Calculated properties

RuLiZn2 (P4/mmm); DFT-HSE06; minimum optical phonon frequency ω_min at the Γ point (imaginary modes negative): 127.9 cm⁻¹
CdZn2Se3 (P3m1); HISS; minimum optical phonon frequency ω_min at the Γ point (imaginary modes negative): 41.02 cm⁻¹
Pt2Pd2Mg (Immm); PET-OMat-S (machine-learned potential); minimum optical phonon frequency ω_min at the Γ point (imaginary modes negative): 63.61 cm⁻¹
C3BrN (P21/m), on the lattice of C3ClN; HSE06+D3; minimum optical phonon frequency ω_min at the Γ point (imaginary modes negative): 12.57 cm⁻¹
RhPd (I41/amd); DFT-HSE06; minimum optical phonon frequency ω_min at the Γ point (imaginary modes negative): 137.8 cm⁻¹
Sn2Si3C3 (Pm); DFT-PBEsol; minimum optical phonon frequency ω_min at the Γ point (imaginary modes negative): 77.96 cm⁻¹
ZrTa2C (Cmmm), -1% biaxial strain in the (001) plane; optPBE-vdW; minimum optical phonon frequency ω_min at the Γ point (imaginary modes negative): 104.4 cm⁻¹
ZnIn2O4 (zinc indate) (R3m); SevenNet-l3i5+D3(BJ) (machine-learned potential); minimum optical phonon frequency ω_min at the Γ point (imaginary modes negative): 70.71 cm⁻¹
Ti2VSi2Ge (Cmmm); DFT-HSE06; minimum optical phonon frequency ω_min at the Γ point (imaginary modes negative): 52.20 cm⁻¹
TaTi2N3 (P63mc); MACE-MPA-0 (machine-learned potential); minimum optical phonon frequency ω_min at the Γ point (imaginary modes negative): 47.71 cm⁻¹
Sc2Pt4Cu2B (I4/mmm); SevenNet-0 (machine-learned potential); minimum optical phonon frequency ω_min at the Γ point (imaginary modes negative): 59.04 cm⁻¹
InMnGaF6 (P312), +3% biaxial strain in the (0001) plane; PET-OMat-S (machine-learned potential); minimum optical phonon frequency ω_min at the Γ point (imaginary modes negative): 56.38 cm⁻¹
tetragonal rutile tin dioxide, -3.6% biaxial strain in the (100) plane; DFT-PBEsol; minimum optical phonon frequency ω_min at the Γ point (imaginary modes negative): 125.2 cm⁻¹
TaCoIrAl (Pmmm); DFT-PBEsol; minimum optical phonon frequency ω_min at the Γ point (imaginary modes negative): 47.56 cm⁻¹
Pt3In (I4/mmm); MACE-MPA-0 (machine-learned potential); minimum optical phonon frequency ω_min at the Γ point (imaginary modes negative): 60.53 cm⁻¹
MgMnCr4Se8 (F-43m); MACE-MPA-0 (machine-learned potential); minimum optical phonon frequency ω_min at the Γ point (imaginary modes negative): 80.55 cm⁻¹